DFT results

OH-covered (0001) face of α-Al2O3 bearing 15.3 bridging OH groups per square nanometre, ordered monolayer of the aminosilane C14H16F17NSi (O-H* + R-SiMe2(NMe2) → O-SiMe2R* + HNMe2, R = 1H,1H,2H,2H-perfluorodecyl), 2.04 molecules per nm², 2 per cell by r2SCAN+rVV10 on rev-vdW-DF2 geometries (remark: this kind of calculation missed its lab check; such changes were mostly too negative) => coating-induced work function change Δφ from the vacuum level shift under flat-band conditions 1.05 eV
bare W(110), ordered monolayer of the carboxylic acid C3H6O2 (R-COOH → RCOO* + ½ H2, R = ethyl), 3.54 molecules per nm², 1 per cell by r2SCAN+rVV10 on rev-vdW-DF2 geometries (remark: this kind of calculation missed its lab check; such changes were mostly too negative; a carboxylate has bent over, and binds through its carbon too) => work function change upon coating -1.52 eV
hydrogen-terminated silicon (100) 2×1 surface with one hydrogen atom on every dimer atom, ordered monolayer of the alkene C12H7F17 (Si-H* + R-CH=CH2 → Si-CH2CH2R*, R = 1H,1H,2H,2H-perfluorodecyl), 2.26 molecules per nm², 2 per cell by rev-vdW-DF2 (remark: this kind of calculation missed its lab check; such changes were mostly too negative) => coating-induced work function change Δφ from the vacuum level shift under flat-band conditions -0.07 eV
bare monoclinic HfO2(001), ordered monolayer of the alcohol C8H18O (R-OH → RO* + H*, R = octyl, H* on a surface anion), 2.53 molecules per nm², 2 per cell by rev-vdW-DF2 (remark: this kind of calculation missed its lab check; such changes were mostly too negative) => coating-induced work function change Δφ from the vacuum level shift under flat-band conditions -1.04 eV
pristine Ru(0001), ordered monolayer of the thiol C11H24OS (R-SH → RS* + ½ H2, R = 11-hydroxyundecyl), 5.29 molecules per nm², 1 per cell by rev-vdW-DF2 (remark: this kind of calculation missed its lab check; such changes were mostly too negative) => work function change upon coating -1.63 eV
pristine Cu(100), ordered monolayer of the thiol C12H10S (R-SH → RS* + ½ H2, R = biphenyl-4-yl), 4.51 molecules per nm², 2 per cell by r2SCAN+rVV10 on rev-vdW-DF2 geometries (remark: this kind of calculation missed its lab check; without the metal adatoms that real thiolates bind; such changes were mostly too negative) => work function change upon coating -1.37 eV
pristine (001) facet of monoclinic-phase WO3, ordered monolayer of the alcohol C10H5F17O (R-OH → RO* + H*, R = 1H,1H,2H,2H-perfluorodecyl, H* on a surface anion), 3.69 molecules per nm², 2 per cell by r2SCAN+rVV10 on rev-vdW-DF2 geometries (remark: this kind of calculation missed its lab check; such changes were mostly too negative; protons moved, so the layer isn't quite the equation's product) => coating-induced work function change Δφ from the vacuum level shift under flat-band conditions -0.39 eV
adsorbate-free TiN(100), ordered monolayer of the phosphonic acid C18H39O3P (R-PO(OH)2 → RPO3* + H2, R = octadecyl), 4.48 molecules per nm², 2 per cell by BEEF-vdW on rev-vdW-DF2 geometries (remark: this kind of calculation missed its lab check; such changes were mostly too negative; includes a rearrangement of the surface) => work function change upon coating 0.77 eV
bare (101) surface of anatase TiO2, ordered monolayer of the phosphonic acid C11H25O4P (R-PO(OH)2 → RPO3H* + H*, R = 11-hydroxyundecyl, H* on a surface anion), 2.58 molecules per nm², 1 per cell by optB88-vdW on rev-vdW-DF2 geometries (remark: this kind of calculation missed its lab check; such changes were mostly too negative) => coating-induced work function change Δφ from the vacuum level shift under flat-band conditions -0.78 eV
bare wurtzite ZnO(10-10), ordered monolayer of the thiol C10H5F17S (R-SH → RS* + H*, R = 1H,1H,2H,2H-perfluorodecyl, H* on a surface anion), 2.39 molecules per nm², 2 per cell by rev-vdW-DF2 (remark: this kind of calculation missed its lab check; such changes were mostly too negative) => coating-induced work function change Δφ from the vacuum level shift under flat-band conditions -0.28 eV
pristine Mo(110), ordered monolayer of the carboxylic acid C5H10O2 (R-COOH → RCOO* + ½ H2, R = butyl), 4.77 molecules per nm², 1 per cell by BEEF-vdW on rev-vdW-DF2 geometries (remark: this kind of calculation missed its lab check; such changes were mostly too negative; a carboxylate has bent over, and binds through its carbon too) => work function change upon coating -0.73 eV
pristine Au(111), ordered monolayer of the thiol C7H8S (R-SH → RS* + ½ H2, R = benzyl), 3.43 molecules per nm², 1 per cell by r2SCAN+rVV10 on rev-vdW-DF2 geometries (remark: this kind of calculation missed its lab check; without the metal adatoms that real thiolates bind; such changes were mostly too negative; without the herringbone reconstruction) => work function change upon coating -1.19 eV
pristine Ta(110), ordered monolayer of the thiol C12H26S (R-SH → RS* + ½ H2, R = dodecyl), 4.35 molecules per nm², 1 per cell by r2SCAN+rVV10 on rev-vdW-DF2 geometries (remark: this kind of calculation missed its lab check; such changes were mostly too negative) => work function change upon coating -2.59 eV
pristine Co(0001), ordered monolayer of the phosphonic acid C12H27O3P (R-PO(OH)2 → RPO3* + H2, R = dodecyl), 4.76 molecules per nm², 1 per cell by BEEF-vdW on rev-vdW-DF2 geometries (remark: this kind of calculation missed its lab check; such changes were mostly too negative) => work function change upon coating -1.59 eV
OH-terminated α-cristobalite SiO2(101) (single silanols, 4.9 nm⁻²), ordered monolayer of the aminosilane C10H17NSi (O-H* + R-SiMe2(NMe2) → O-SiMe2R* + HNMe2, R = phenyl), 2.45 molecules per nm², 2 per cell by r2SCAN+rVV10 on rev-vdW-DF2 geometries (remark: this kind of calculation missed its lab check; such changes were mostly too negative) => coating-induced work function change Δφ from the vacuum level shift under flat-band conditions -0.80 eV
adsorbate-free Cu2O(111), ordered monolayer of the phosphonic acid C18H39O3P (R-PO(OH)2 → RPO3H* + H*, R = octadecyl, H* on a surface anion), 3.23 molecules per nm², 1 per cell by rev-vdW-DF2 (remark: this kind of calculation missed its lab check; such changes were mostly too negative; a non-stoichiometric surface may be more stable; includes a rearrangement of the surface) => coating-induced work function change Δφ from the vacuum level shift under flat-band conditions -0.89 eV